Computed values

Compound & Space group & System & Functional & Remark & Result \\
\hline
reaction HCHO* → CH2* + O* on Si-terminated ZrSi2(021) (axes c < a < b) & - & - & harmonic transition-state theory on rev-vdW-DF2 & this method missed its lab check on barriers & log10 of the forward rate constant in s⁻¹ (200 °C) 6.7; log10 of the forward rate constant in s⁻¹ (300 °C) 7.8; log10 of the forward rate constant in s⁻¹ (400 °C) 8.6; log10 of the backward rate constant in s⁻¹ (300 °C, per site at unit coverages) -5.4; log10 of the reaction probability per collision from the gas (300 °C) 0.0 \\
Y$_{3}$WB$_{7}$ & Cmcm & r2SCAN-relaxed structure, a < c < b & r²SCAN+SOC + Boltzmann transport with a constant mean free path & not checked against measurements & transverse orbital magnetoresistance Δρ/ρ (averaged over three axes, with field times mean free path at 100 T nm) 6.4 %; transverse orbital magnetoresistance Δρ/ρ (averaged over three axes, with field times mean free path at 1000 T nm) 180 %; longitudinal orbital magnetoresistance Δρ/ρ (averaged over three axes, with field times mean free path at 100 T nm) 3.0 %; longitudinal orbital magnetoresistance Δρ/ρ (averaged over three axes, with field times mean free path at 1000 T nm) 38 % \\
Al$_{3}$Sc & Pm$\bar{3}$m & N$_{\mathrm{i}}$, NH$_{3}$ and H$_{2}$ partial pressures of 1 bar each, compound formation neglected & RPBE on rescaled r²SCAN geometries & not checked against measurements; beyond the dilute limit, so only a formal value & log10 of the solubility in N atoms per host atom (400 °C) -1.7; log10 of the solubility in N atoms per host atom (800 °C) -0.4 \\
monoclinic ZrO2 & P21/c & Ti on Zr's site, charge -2, spin 1, about C1 symmetry, nucleus: Zr with 7 O at 1.98 to 2.32 Å, 3.93 Å from the atom with the most spin & hybrid DFT (HSE06) & hardly checked against measurements for such a metal; the isotropic part lacks core polarization & axial ⁹¹Zr hyperfine coupling b (A∥ = a + 2b) 0.37 MHz \\
free-standing (100) slab of monoclinic (P21/c) Hf$_{0.5}$Zr$_{0.5}$O$_{2}$ with 6 cation layers & - & hafnium and zirconium occupying alternate planes, 2 NH$_{3}$ added to each face of the 27 Å² cell & r²SCAN+rVV10 & not checked against measurements & effective coordination number in cation layer 1 (counted from the surface, mean of both faces) 6.5; effective coordination number in cation layer 2 (counted from the surface, mean of both faces) 6.8; effective coordination number in cation layer 3 (counted from the surface, mean of both faces) 6.8 \\
bare Al(111) & - & surface Al atom (bonded to 6 Al, and to N of the adsorbate; 0.4 Å above the adsorbate-free surface's top heavy atom) beside intact adsorbed pyridine, coverage 0.91 per nm² & r²SCAN+rVV10 & - & shortest bond length Al-Al 2.85 Å; longest bond length Al-Al 2.86 Å; bond length Al-N (to the adsorbate) 2.08 Å \\
the gas-phase dissociative electron attachment e⁻ + Zr(CH2Ph)Cl3 → Zr(CH2Ph)Cl2⁻ (rearranged) + Cl & - & - & PBE0-D3(BJ)//ωB97X-D3(BJ) & not checked against measurements & thermochemical threshold energy at 0 K 2.94 eV \\
isolated neutral K–Fe atom pair & - & lowest-energy state found, zero impact parameter, as a function of c.m. collision energy & scalar-relativistic ωB97M-V & not checked against measurements & distance of closest approach (at 1 eV) 2.066 Å; distance of closest approach (at 3 eV) 1.782 Å; distance of closest approach (at 10 eV) 1.455 Å; distance of closest approach (at 30 eV) 1.189 Å; distance of closest approach (at 100 eV) 0.908 Å; distance of closest approach (at 300 eV) 0.694 Å \\
polar orthorhombic (Pca21) HfO2 with Y on 18.8% of the cation sites and compensating vacancies on 4.69% of the O sites & - & stress-free, one quasi-random Hf26Y6O61 cell, single domain, axis 1 the long one and 3 along the polarization as counted from fluorite & hybrid DFT (HSE06) & not checked against measurements; the polar phase is strongly distorted & elastic constant C11 337 GPa; elastic constant C22 403 GPa; elastic constant C33 403 GPa; elastic constant C23 129 GPa; elastic constant C13 104 GPa; elastic constant C12 117 GPa \\
MoOF$_{2}$ on Mo(111) & - & - & detailed balance with unit sticking on RPBE//rev-vdW-DF2 & the same calculation in rev-vdW-DF2 missed its lab check on binding energies & log10 of the desorption rate constant in s⁻¹ (200 °C) -29.6; log10 of the desorption rate constant in s⁻¹ (300 °C) -21.2; log10 of the desorption rate constant in s⁻¹ (400 °C) -15.3 \\
(001)-oriented monoclinic HfO$_{2}$ on amorphous SiO$_{2}$ & - & Hf atom (bonded to 6 O at 1.95 to 2.23 Å and 1 H at 2.43 Å; bonded to the added H; 1.1 Å into the monoclinic HfO2 from the interface) at interstitial H (charge -1; 0.8 Å into the amorphous SiO2 from the interface) in a stack & r²SCAN ΔSCF on HSE06 geometries & atoms' shifts narrowly missed their lab check; one small model of the interface; the frozen core made Hf's shifts 21% too large in test molecules & core-level Hf 4f binding-energy shift (relative to the mean line inside the monoclinic HfO2 without the defect) -0.68 eV \\
the aqueous cleavage of the Ge-N bond of Ge(OH)3-NH2 (a cluster model of the oxidised surface of a nitride of Ge) by HF2⁻ & - & 3 further explicit waters, etchant at 1 mol/L, associative path & r²SCAN-D4/SMD//B3LYP-D4 & this method missed its lab check; the change with temperature is unreliable & log10 of the Eyring rate per bond in s⁻¹ (80 °C, 1 mol/L of etchant) 8.4 \\
amorphous mixed oxide of indium, gallium and zinc in the atomic proportions 4:1:1 & - & O atom (neighbours Ga at 1.81 Å (which has 4 O), In at 2.13 Å (6 O), In at 2.18 Å (4 O); 2.62 Å from the defect) at an O vacancy holding one H (charge +1; as H on metal; the missing O was bonded to 3 In and 1 Ga; nearest metals In at 2.1 Å, Ga at 2.2 Å, In at 2.3 Å, In at 2.7 Å and Zn at 3.0 Å) & LAK on r²SCAN geometries & such values missed their lab check; a learned potential made the glass & quadrupole coupling C_Q of ¹⁷O 5.01 MHz; field-gradient asymmetry η 0.34 \\
Pd-doped Cu Σ5 (210)[001] symmetric tilt grain boundary (fcc) & - & solute concentration at the boundary of 1 atom/0.86 nm² & DFT (PBEsol) & only its sign in r2SCAN was checked against measurements & Rice-Wang change in the work of separation per solute atom (negative if embrittling) (solute at its most stable site on either fracture surface) 0.26 eV \\
3C-SiC & F-43m & Ni on Si's site, net spin 0 μB at charge +2 and 1 μB at charge +1 & DD-r²SCAN & - & mass-weighted displacement ΔQ between the charge states (+2/+1) 0.70 amu^½ Å; largest displacement of an atom between the charge states (+2/+1) 0.07 Å \\
one Nb atom adsorbed on freestanding graphene with an SW defect & - & - & HSE06+rVV10 on r²SCAN+rVV10 geometries & not checked against measurements & barrier to pass through the sheet from where it lands 3.74 eV \\
amorphous gallium zinc oxide with an atomic Ga:Zn ratio of 5:1 & - & 14 O atoms (those within 4 Å of the defect) at an O vacancy holding one H (charge +1; as H on metal; the missing O was bonded to 3 Ga; nearest metals Ga at 1.7 Å, Ga at 1.8 Å, Ga at 2.2 Å, Ga at 3.5 Å and Ga at 3.5 Å) & DFT (r2SCAN) & not checked against measurements; a learned potential made the glass; without the cell's charged background, about 0.2 eV higher per unit of positive charge & mean initial-state O 1s binding-energy shift (relative to the same atoms without the defect) 0.15 eV \\
Si0.5Ge0.5(100), with OH on each dimer's Si and H on its Ge, on alternate sides of the row & - & etch step (*Ge)2(*GeH)Si(OH) + HF(g) + HF(g) → (*Ge)2(*GeH)SiF + HF(g) + H2O(g) (HF replacing OH, with a second HF as the proton's relay), at the Si that starts bonded to O at 1.66, Ge at 2.39, Ge at 2.39 and Ge at 2.46 Å, whose 1.66 Å bond breaks, 1.22 nm² cell & r²SCAN+rVV10 & one random arrangement of the alloy & zero-point correction to the activation barrier (from the adsorbed state) -0.03 eV; zero-point correction to the transition-state energy (relative to the separated reactants) 0.13 eV; zero-point correction to the co-adsorption energy of both molecules before reaction 0.17 eV; zero-point correction to the reaction energy (from the separated reactants to the separated products) 0.03 eV \\
δ-TiN & - & diffusion of the Pt$_{\mathrm{Ti}}$-V$_{\mathrm{Ti}}$ complex, path: the lowest for long-range travel & RPBE & not checked against measurements & lowest principal value of the saddle's elastic dipole less the ground state's orientation average (positive if it expands the crystal) 3.7 eV; middle principal value of the saddle's elastic dipole less the ground state's orientation average (positive if it expands the crystal) 4.0 eV; highest principal value of the saddle's elastic dipole less the ground state's orientation average (positive if it expands the crystal) 25.5 eV \\
ZnTe & F-43m & B on Zn's site & r²SCAN+rVV10 & - & Bader charge of the B atom (defect charge +1) 0.11 e; Bader charge of the B atom (defect charge -1) -0.09 e \\
F⁻ production by DEA to gas-phase CF$_{2}$BrI with CFBrI as the neutral fragment & - & - & ωB97M-V//ωB97X-D3(BJ) & not checked against measurements & thermochemical threshold energy at 0 K 1.50 eV \\
parallel bilayer of BN in Ab Ab stacking & - & at 8 GPa vertical pressure, sites listed from the bottom up, capitals for anions & optB86b-vdW & not checked against measurements; sensitive to the choice of valence shells & energy (enthalpy) relative to Ab Bc stacking 95.90 meV per unit cell; interlayer spacing between the facing atomic planes 3.130 Å \\
anatase TiO2 with 2 Ca for Ti and 2 O vacancies in 8 formula units & - & lowest arrangement found, stress-free, space group P-1, the ideal anatase cell's axes a ≤ b & DFT (PBEsol) & not checked against measurements; the anatase cell is probably only metastable; the anatase cell is partly reconstructed & lattice constant a 3.631 Å; lattice constant b 4.019 Å; lattice constant c 10.546 Å; volume per formula unit 38.41 Å³; largest deviation of a cell angle from 90° 2.3 degrees \\
gas-phase reaction NiI2 + NH3 → NiI(NH2) + HI & - & - & ωB97M(2)//PBE0-D3(BJ) & not checked against measurements; the saddle lies below the separated products; the barrier from the reactants' complex may be much higher & activation enthalpy at 298 K (one step, from separated reactants) 85.9 kJ/mol \\
tetragonal GeO$_{2}$ & - & Ga$_{\mathrm{Ge}}$, N$_{defect}$ = 1e20 cm^-3, charge state -1, free-carrier scattering omitted & PBEsol (partly with r²SCAN force constants) + T-matrix and Boltzmann transport & the same calculation in r2SCAN missed its lab check on dopants that give free carriers; the defect's scattering is probably a little low & mean phonon-defect scattering rate (1.5 THz) 0.028 ns⁻¹; mean phonon-defect scattering rate (2 THz) 0.090 ns⁻¹; mean phonon-defect scattering rate (3 THz) 0.71 ns⁻¹; mean phonon-defect scattering rate (4 THz) 6.4 ns⁻¹; mean phonon-defect scattering rate (6 THz) 16 ns⁻¹; mean phonon-defect scattering rate (8 THz) 26 ns⁻¹ \\
Li$_{2}$ZnSi & P6$_{3}$/mmc & r2SCAN-optimized geometry & DFT (PBEsol) & - & ballistic conductance per area (across the (0001) plane) 0.0821 ×10¹⁵ S/m²; ballistic conductance per area (across the (10-10) plane) 0.231 ×10¹⁵ S/m²; ballistic conductance per area (across the (11-20) plane) 0.231 ×10¹⁵ S/m²; ballistic conductance per area (across the (10-11) plane) 0.216 ×10¹⁵ S/m² \\
alpha-quartz SiO$_{2}$ & P3$_{2}$21 & nearest-neighbor P$_{\mathrm{Si}}$–V$_{\mathrm{O}}$ pair, charge 0, spin 1/2, about C1 symmetry, nucleus: O with 1 P at 1.60 Å and 1 Si at 1.63 Å, 3.43 Å from the atom with the most spin & PBEsol on HSE06 geometries & - & isotropic ¹⁷O hyperfine coupling a 1.58 MHz; axial ¹⁷O hyperfine coupling b (A∥ = a + 2b) -3.58 MHz; quadrupole coupling eQVzz/h of ¹⁷O -7.22 MHz; net spin on the atom (in its Voronoi cell) 0.025 electrons \\
substitutional Ti at the Co site 0.7 Å below the Si-terminated CoSi$_{2}$(111) surface & - & - & RPBE on rescaled rev-vdW-DF2 geometries & the same calculation in rev-vdW-DF2 missed its lab check on pure metals; the thin clean slab is slightly more stable with its upper planes slid; reference state: metastable, as the impurity lies lower away from the site & segregation energy (from the like site 3.8 Å deep, negative if this site is favored) -0.64 eV \\
isolated neutral Tc–Bi atom pair & - & lowest-energy state found, zero impact parameter, as a function of c.m. collision energy & scalar-relativistic MP2 & not checked against measurements; lacks spin-orbit coupling, which matters here; less sure, as one determinant describes the pair poorly & distance of closest approach (at 10 eV) 1.785 Å; distance of closest approach (at 30 eV) 1.558 Å \\
Si(100) 2×1 with both atoms of every dimer bearing one H & - & etch step (*Si)Si(OH)3 + H2O(g) + NH3(g) → *SiH + NH3(g) + Si(OH)4(g) (H2O breaking the last Si-Si back bond, with NH3 as the proton's relay; once the site has reacted with 2 H2O), 1.18 nm² surface cell & HSE06-D3(BJ)//r²SCAN+rVV10 & not checked against measurements & co-adsorption energy of both molecules before reaction (negative if bound) -0.99 eV; reaction energy (from the separated reactants to the separated products) -0.88 eV; reaction energy (from the separated reactants to the adsorbed products, before desorption) -1.58 eV; desorption energy of both gaseous products 0.70 eV \\
(2×2)-O_hcp/Ru(0001) at θ_O = 0.25 & - & surface Ru atom (bonded to H and 9 Ru; 1.2 Å below the adsorbate-free surface's top heavy atom; one of 2 alike) beside intact adsorbed ZrCp(NMe2)3, adsorption density 0.99 nm⁻² & PBEsol ΔSCF on r²SCAN+rVV10 geometries & its lab check passed, but had no case like this & core-level Ru 3d5/2 binding energy (from the Fermi level, calibrated to one measured line) 279.60 eV; core-level Ru 3d5/2 binding-energy shift (relative to the substrate's own line) -0.39 eV \\
the gas-phase protolysis MoO2Br2 + CH3OH → MoO2(CH3O)Br + HBr & - & - & ωB97X-D3(BJ) & - & Mo-Br distance (reacting bond in the first reactant) 2.38 Å; Mo-Br Mayer bond order (reacting bond in the first reactant) 1.03; Hirshfeld charge on the Mo in the first reactant 0.83 e; H-O distance (reacting bond in the second reactant) 0.96 Å; H-O Mayer bond order (reacting bond in the second reactant) 0.98 \\